DFT results

1. AgScSe2 (space group P-3m1), Sc on Ag's site: r2SCAN with HSE06 band edges (remark: further charges may be stable) number of unpaired spins in charge state +2 0.00, number of unpaired spins in charge state +1 1
2. rhombohedral DyRbO<sub>2</sub> (space group R-3m, no. 166), V<sub>O</sub>: r2SCAN with HSE06 band edges (remark: further charges may be stable) number of unpaired spins in charge state +2 0.00, number of unpaired spins in charge state +1 1, number of unpaired spins in charge state 0 0.00